{"compound": "amorphous Al2O3 with 7.2 OH per nm²", "system": "benzotriazole adsorbed, 1.11 nm² cell", "method": "r2SCAN+rVV10", "remark": "not checked against measurements; includes a surface proton's move; one patch of a glass that a learned potential made; the slab has a lower form", "molecular adsorption energy (negative if bound) [eV]": -1.57}
{"compound": "e + C2F5COF → F + CF3CFCFO+ + 2e (dissociative ionization, gas phase)", "system": "parent molecule: pentafluoropropionyl fluoride", "method": "PBE0-D3(BJ)//ωB97X-D3(BJ)", "thermochemical threshold energy at 0 K [eV]": 14.68}
{"compound": "silicon-rich hydrogenated amorphous silicon nitride (SiN:H) with 13% H (modelled as Si52N56H16)", "system": "reaction Si-Si + H2O → Si-OH + H-Si of one molecule with one Si-Si bond, at one 2.37 Å bond picked for a low product, with the attacked Si bonded to 3 N and 1 Si, and the leaving Si to 3 N and 1 Si at angles of 98°, 98° and 117° to the bond", "method": "r2SCAN on r2SCAN+rVV10 geometries", "remark": "barely checked against measurements; the glass is a bond-switching model; probably about 0.2 eV too low, to judge by coupled cluster on molecules", "transition-state energy (relative to the free gas and the empty glass) [eV]": 2.52, "activation barrier (from the molecule's lowest state beside the bond) [eV]": 1.85}
{"compound": "amorphous indium gallium zinc oxide with an atomic ratio of In:Ga:Zn = 2:1:1", "system": "Ga atom (neighbours O at 1.86, 1.87, 1.91, 1.92 and 2.18 Å; nearest metal Zn at 2.85 Å; 2.5 Å from the defect) at interstitial H (charge +1; as a hydroxyl; nearest metals Zn at 2.4 Å, Ga at 2.5 Å, In at 2.6 Å, In at 2.7 Å and In at 2.7 Å)", "method": "r2SCAN", "remark": "such values missed their lab check; a learned potential made the glass", "quadrupole coupling C_Q of ⁷¹Ga [MHz]": -15.9, "field-gradient asymmetry η": 0.34}
{"compound": "Al3Sc", "space_group": "Pm-3m", "system": "freestanding 0.92-nm-diameter nanowire oriented along the [100] direction, 16 atoms per repeat, as Al12Sc4", "method": "PBEsol on rescaled r2SCAN geometries", "remark": "this method missed its lab check on elements' work functions", "work function [eV]": 3.75}
{"compound": "a-SiO2 slab with 4.1 surface OH per nm²", "system": "reaction O-H* + Hf(NMe2)4 → O-Hf(NMe2)3* + HNMe2 (Hf(NMe2)4 = tetrakis(dimethylamido)hafnium) at a full inhibitor layer of bis(dimethylamino)dimethylsilane (bound by SiMe2(NMe2)2 + H* → SiC4H12N* + C2H7N; 2.1 per nm²), less one molecule per cell,, 1.45 nm² cell, gas at 10 Pa", "method": "transition-state theory on HSE06-D3(BJ)//r2SCAN+rVV10", "remark": "not checked against measurements; one patch of a glass that a learned potential made; the reference layer relaxed to a lower form; the slab has a lower form; with estimated vibrations", "Arrhenius activation energy of desorption of the gaseous product (250 °C) [eV]": 0.41, "log10 of the rate constant of desorption of the gaseous product in s⁻¹ (250 °C)": 12.9}
{"compound": "V_O with 2 added F near the a-HfO2/a-In2O3 interface", "system": "6.5 Å into the amorphous In2O3 from interface 1", "method": "HSE06", "remark": "one site in one model; a lower structure may be missing; not checked against measurements", "passivation reaction energy (negative if exothermic) exchanging atoms with F2 molecules (Fermi level at mid-gap of amorphous In2O3) [eV]": -4.96, "passivation reaction energy (negative if exothermic) from 2 HF, releasing H2 (Fermi level at mid-gap of amorphous In2O3) [eV]": 0.85}
{"compound": "GaN", "space_group": "P6_3mc", "system": "wurtzite structure, in biaxial tension in (10-10), equal strains in the plane, free along its normal", "method": "RPBE", "mean in-plane true stress (at 0.8% biaxial strain) [GPa]": 2.70, "mean in-plane true stress (at 2% biaxial strain) [GPa]": 6.50, "mean in-plane true stress (at 4% biaxial strain) [GPa]": 12.1, "mean in-plane true stress (at 6% biaxial strain) [GPa]": 16.9, "mean in-plane true stress (at 8% biaxial strain) [GPa]": 20.7, "mean in-plane true stress (at 10% biaxial strain) [GPa]": 23.5}